First-principles data

Ru2Si (Pnma), randomly distributed Si_Ru substitutional defects, 6.2 per 100 lattice sites, or 9% of the Ru sites | PBEsol | shortest distance from Si to the nearest Si: 2.37 Å | shortest distance from Si to the nearest Ru: 2.28 Å | shortest distance from Ru to the nearest Ru: 2.56 Å